Crystal & Symmetry & System & Method & Remark & Result \\
\hline
H-type La2Si2O7 & P-1 & neutral La vacancy (site 1 of 4), 44-atom cell, from the pure elements & DFT (PBEsol) & - & energy of formation 14.88 eV \\
Na2Te3Mo3O16 & C2 & neutral native Na interstitial (Na_{i}), 24-atom cell & PBEsol+U & - & net μ_spin per cell 1 μB; maximum spin magnetic moment on a single atom 0.778 μB \\
BaInGe(11-20) surface & P3m1 & 4.6 Å film & r2SCAN meta-GGA & - & surface energy σ 0.65 J/m^2 \\
KAuCdSe2 & P-1 & Ba replacing K (Ba_{K}), 1 in 6 & r2SCAN meta-GGA & - & calculated largest E_g near the Fermi energy 1.623 eV; calculated occupied-unoccupied gap 0.000 eV \\
Ag6Al & C2/m & - & EAM (force field) & - & modulus of rigidity (Hill average) 29.91 GPa; Young's modulus E in the Hill approximation 81.53 GPa; ν_H 0.363; aggregate compressional wave velocity V_P 3.841 km/s; isotropic aggregate V_S 1.781 km/s; Debye temperature (elastic) 232.4 K \\
In3Ga3S2Te4 & Cm & - & HSE06+D3 & - & calculated bandgap energy 1.56 eV \\
Ga6AlAsSb6 & Imm2 & neutral Al interstitial, 28-atom cell, from the pure elements & rev-vdW-DF2 & doubtful: it includes the strain energy of another functional's geometry & energy of formation 2.14 eV \\
HfW2TiO8 & Immm & - & r2SCAN meta-GGA & - & cell parameter a 5.891 Å; b-axis lattice constant 6.661 Å; c 6.912 Å; density 8.842 g/cc; average nearest-neighbor distance ⟨d_NN⟩ 1.992 Å; shortest nearest-neighbor distance 1.929 Å \\